Simulation summary

| compound | space group | case | method | remark | result |
|---|---|---|---|---|---|
| bare Cu(111) | - | I atom (bonded to Zr, and to 3 Cu of the surface; one of 2 alike) of intact adsorbed ZrI4, coverage 1.14 per nm² | RPBE ΔSCF on r²SCAN+rVV10 geometries | its lab check passed, but had no case like this | EB(I 3d5/2) (EF = 0, calibrated to one experimental line) 619.85 eV |
| sapphire (Al2O3) | - | Ge substitutional on Al (Ge_Al), charge -2, spin 1/2, about C3 symmetry, nucleus: O with 3 Al at 1.80 to 1.88 Å and 1 Ge at 2.05 Å, 2.05 Å from the atom with the most spin, mean of 3 alike | HSE06 hybrid DFT | this charge is never the stable one | ¹⁷O hyperfine coupling (Axx + Ayy + Azz)/3 8.92 MHz; ¹⁷O axial hyperfine parameter b with A∥ = a + 2b -3.50 MHz; ¹⁷O quadrupolar coupling constant CQ -2.45 MHz; asymmetry parameter η 0.84; atomic spin population (Voronoi partitioning) 0.023 electrons; integrated s spin density inside the atomic PAW sphere -0.001 electrons |
| reaction Pt(CO)2(PF3)(g) + e⁻ → Pt(CO)2⁺(g) + PF3(g) + 2e⁻ | - | - | PBE0-D3(BJ)//ωB97X-D3(BJ) | not checked against measurements | thermochemical reaction threshold ΔE(0 K) 10.14 eV |
| ZrO2 in the monoclinic P21/c phase with cation-site fractions of 6.25% Gd and 3.12% Ti and a compensating O-site vacancy fraction of 1.56% | - | stress-free, one quasi-random Zr29Gd2TiO63 cell | HSE06 on r²SCAN+rVV10 geometries | not checked against measurements; 4f levels left out | theoretical energy band gap (counting any defect levels) 4.39 eV |
| cubic W | Im-3m | Ga_W at the 1/2⟨111⟩ screw dislocation, Burgers vector 1/2⟨111⟩, line along ⟨111⟩, one defect per 8.2 Å of line | RPBE on PBEsol geometries | the same calculation in r2SCAN missed its lab check | segregation energy to the dislocation, sign chosen so that positive means attraction 0.72 eV |
| Mo at the coincidence interface of Ru(0001) with Ta-terminated WC-type TaN(0001) | - | one solute atom per 1.01 nm², matched at 16:13 surface cells, rotated by 13.9°, TaN strained by 2.2% and 2.2% | GGA-PBEsol | the same calculation in r2SCAN missed its lab check; an idealized interface, with no sites tried inside the TaN; the conductor would break within itself first | Rice-Wang embrittlement energy per solute atom, signed negative for embrittlers and positive for cohesion enhancers, solute ending up on the Ru fracture surface -0.28 eV |
| a-InGaZnO (In:Ga:Zn = 1:2:1) | - | O vacancy holding one H (charge 0; as H on metal; the missing O was bonded to 1 In and 2 Ga; nearest metals Ga at 1.9 Å, Ga at 1.9 Å, Zn at 3.0 Å, Ga at 3.1 Å and Ga at 3.2 Å) | HSE06 hybrid DFT | not checked against measurements; a learned potential made the glass | energy measured from the midpoint of the two neighbouring charge states' energies (never thermodynamically stable if positive) 0.96 eV |
| gaseous V(NH2)2⁺ | - | triplet, cation of: diamidovanadium | ωB97X-D3(BJ) | - | Hirshfeld charge of the vanadium atom 0.87 e; charge on each amido ligand (Hirshfeld) 0.07 e; Hirshfeld atomic spin population of vanadium 2.15; sum of Hirshfeld atomic spin populations within each NH2 ligand -0.07 |